Calculated properties

Formula	Method	Remark	BDE(0 K) [eV]
dissociation of HfCl(OH)3 into Hf(OH)3 and Cl in the gas phase	B2GP-PLYP-D3(BJ)//ωB97X-D3(BJ)	not checked against measurements	5.38
dissociation of CClBr2 into CClBr and Br in the gas phase	B2GP-PLYP-D3(BJ)//ωB97X-D3(BJ)	not checked against measurements	2.31
gas-phase dissociation TaF5(NHMe2) → TaF5 + HNMe2	B2GP-PLYP-D3(BJ)//ωB97X-D3(BJ)	not checked against measurements	1.60
dissociation of gaseous RuCl3(OH) into RuCl3 and OH	CCSD(T)//ωB97X-D3(BJ)	not checked against measurements; some of this molecule's thresholds have a large triples correction	2.66
the gas-phase dissociation TeOBr → TeBr + O	ωB97M-V//ωB97X-D3(BJ)	not checked against measurements	3.38
the gas-phase dissociation Pb(OH) → Pb + OH	ωB97M-V//ωB97X-D3(BJ)	not checked against measurements; an atom's spin-orbit lowering may be too small	2.83
dissociation of TeBr2 into TeBr and Br in the gas phase	B2GP-PLYP-D3(BJ)//ωB97X-D3(BJ)	not checked against measurements	2.01
the gas-phase dissociation SnH2Ph → SnH2 + Ph	PBE0-D3(BJ)//ωB97X-D3(BJ)	not checked against measurements	2.17
dissociation of gaseous CoCl(NH2) into CoCl and NH2	ωB97M-V//ωB97X-D3(BJ)	not checked against measurements	3.28
dissociation of gaseous NbF5(PH3) into NbF5 and PH3	ωB97M-V//ωB97X-D3(BJ)	not checked against measurements	0.46
gas-phase dissociation VO(OMe) → VO + OCH3	B2GP-PLYP-D3(BJ)//ωB97X-D3(BJ)	not checked against measurements	4.00
dissociation of CoHF2 into CoHF and F in the gas phase	CCSD(T)//ωB97X-D3(BJ)	not checked against measurements; spin-contaminated	3.78